With ωB97X-D3(BJ), we obtain for the TS of the ligand exchange SiF4(g) + GeH4(g) → SiHF3(g) + GeH3F(g) (singlet reaction channel) a length of the Si-F bond being cleaved of 1.78 angstrom, a bond order (Mayer) of the Si–F bond undergoing cleavage of 0.71, a length of the Ge-H bond being cleaved of 1.82 angstrom, a bond order (Mayer) of the Ge–H bond undergoing cleavage of 0.38, a distance between the Si and H atoms of the bond being made of 1.59 angstrom and a Mayer bond order of the forming Si-H bond of 0.58.

Calculations on the TS of the ligand exchange RuOF4(g) + SiH2Cl2(g) → RuOClF3(g) + SiH2ClF(g) (step 2 of the 2-step path with 2S+1 = 1) with ωB97X-D3(BJ) yield a Si–F distance (bond formed in the reaction) of 1.81 angstrom and a MBO of the Si–F bond that forms in the reaction of 0.61.